r2SCAN+rVV10 run on triclinic Zr(NH₃)F₄ (space group P1̄) finished: number of 2p electrons per fluorine atom in filled states = 5.6, occupied F 2p band center relative to the valence band maximum = -2.63 eV
r2SCAN+U run on Co3Mn3Sn2O16 (space group Cm) finished: max. atomic-sphere spin moment ms = 2.63 μ_B
r2SCAN+rVV10 run on monoclinic PtAsS₄ (space group C2/m) finished: lightness in the CIE L*a*b* color space = 67, CIELAB red-green coordinate a* = -4, colour coordinate b* = -7, chroma in the CIE L*a*b* colour space = 8
DFT (r2SCAN) run on monoclinic Zr₄Ti₂Zn₃C₃ (space group C2/c) finished: Vzz at the Ti nucleus = -0.66 ×10²¹ V/m², asymmetry parameter of the electric field gradient at Ti = 0.97, absolute value of eQV_zz/h at the titanium nucleus = 3.94 MHz, position of the highest-frequency peak in the titanium NQR spectrum = 0.759 MHz
r2SCAN+U+rVV10 run on monoclinic Mn₂PdO₆ (space group C2/m) finished: mean Mn Bader volume = 6.9 Å^3, mean Pd Bader volume = 11.0 Å^3, mean O Bader volume = 12.1 Å^3
r2SCAN+U shifted to the HSE06 gap run on monoclinic Cs₂NiPd₃F₁₂ (space group C2/m) finished: index of refraction at 589 nm along a principal axis tilted 16° from a = 1.83, refractive index n for 589 nm light polarised at 51° to the c axis = 1.94, RI at 589 nm (along b) = 2.18
r2SCAN+rVV10 shifted to the HSE06 gap run on monoclinic CsAgSrCl₄ (space group P2₁/m) finished: RI at 589 nm (along b) = 1.72, index of refraction at 589 nm along a principal axis tilted 49° from a = 1.75, refractive index n for 589 nm light polarised at 28° to the c axis = 1.77
DFT (r2SCAN) run on ScPdIn2 (space group Cmcm) finished: plasma frequency ωp = 3.68 eV, Fermi-surface rms average of vF = 5.11 ×10⁵ m/s, product of electrical resistivity ρ and carrier mean free path λ = 19.8 ×10⁻¹⁶ Ω m², lowest free-carrier plasma energy = 2.90 eV, maximum Drude plasma frequency = 4.30 eV, resistivity × MFP along the best axis = 14.6 ×10⁻¹⁶ Ω m²
DFT (r2SCAN) run on hexagonal LaCuZn₃ (space group P6₃/mmc) finished: La 5d contribution to N(EF) in states per eV per La atom = 1.12, La 4f contribution to N(EF) in states per eV per La atom = 0.095, Cu 3d contribution to N(EF) in states per eV per Cu atom = 0.093, Zn 3d contribution to N(EF) in states per eV per Zn atom = 0.009
r2SCAN+rVV10 shifted to the HSE06 gap run on triclinic C₉H₁₄F₅PSe (space group P1̄) finished: n(589 nm) at 42° from the b axis = 1.63, refractive index n for 589 nm light polarised at 39° to the c axis = 1.71, index of refraction at 589 nm along a principal axis tilted 15° from a = 1.76
DFT (r2SCAN) run on YZrCu (space group C2/m) finished: Im ε_inter at ħω = 0.5 eV = 64, Im ε_inter at ħω = 0.75 eV = 49, Im ε_inter at ħω = 1 eV = 40, Im ε_inter at ħω = 1.25 eV = 40, Im ε_inter at ħω = 1.5 eV = 35, Im ε_inter at ħω = 2 eV = 21
r2SCAN+rVV10 shifted to the HSE06 gap run on Cs3AgO2 (space group Pnnm) finished: n∞ = 1.93, electronic dielectric constant = 3.73, refractive index at 589 nm = 2.01, Δn (long-wavelength limit) = 0.021, birefringence (λ = 589 nm) = 0.025, Abbe number Vd = 15